DFT results

Within ωB97X-D3(BJ), gaseous MnBr(CO)2 (name: bromodicarbonylmanganese) is found to have a zero-point energy correction of 0.410 eV, a lowest harmonic vibrational frequency of 45 1/cm and a largest harmonic wavenumber of 2198 1/cm.
gaseous Zn(OMe) (name: methoxozinc) was studied in ωB97X-D3(BJ), where its zero-point energy correction equals 1.108 eV, its lowest harmonic vibrational frequency equals 88 1/cm and its largest harmonic wavenumber equals 3071 1/cm.
gaseous SO2Cl⁺ (singlet, cation of: chlorodioxosulfur) was studied in ωB97X-D3(BJ), where its zero-point energy correction equals 0.292 eV.
Within ωB97X-D3(BJ), gaseous SnMe(NMe2) (name: (dimethylamido)(methyl)tin) is found to have a zero-point energy correction of 3.205 eV.
Within ωB97X-D3(BJ), gaseous SiMe(NH2)⁺ (doublet, cation of: amido(methyl)silicon) is found to have a zero-point energy correction of 1.710 eV, a lowest harmonic vibrational frequency of 38 1/cm and a largest harmonic wavenumber of 3637 1/cm.
gaseous BMe3(NCMe)⁺ (doublet, cation of: (acetonitrile)trimethylboron) was studied in ωB97X-D3(BJ), where its zero-point energy correction equals 4.378 eV.
Within ωB97X-D3(BJ), gaseous IrCp(OH2)⁻ (quartet, in loosely held pieces, anion of: aqua(cyclopentadienyl)iridium) is found to have a zero-point energy correction of 2.869 eV.
Within ωB97X-D3(BJ), gaseous BMe(NH2) (name: amido(methyl)boron) is found to have a zero-point energy correction of 1.792 eV, a lowest harmonic vibrational frequency of 106 1/cm and a largest harmonic wavenumber of 3688 1/cm.
Within ωB97X-D3(BJ), gaseous NbBr5⁺ (doublet, rearranged, cation of: niobium pentabromide) is found to have a zero-point energy correction of 0.134 eV, a lowest harmonic vibrational frequency of 2 1/cm and a largest harmonic wavenumber of 384 1/cm.
Within ωB97X-D3(BJ), gaseous BH2(OH2)⁺ (singlet, cation of: aquadihydridoboron) is found to have a zero-point energy correction of 1.295 eV, a lowest harmonic vibrational frequency of 475 1/cm and a largest harmonic wavenumber of 3745 1/cm.
Within ωB97X-D3(BJ), gaseous CH3CF2⁻ (singlet, anion of: 1,1-difluoroethyl radical) is found to have a zero-point energy correction of 1.216 eV, a lowest harmonic vibrational frequency of 248 1/cm and a largest harmonic wavenumber of 3107 1/cm.
gaseous BH3(PH3)⁺ (doublet, cation of: trihydrido(phosphine)boron) was studied in ωB97X-D3(BJ), where its zero-point energy correction equals 1.500 eV, its lowest harmonic vibrational frequency equals 138 1/cm and its largest harmonic wavenumber equals 2776 1/cm.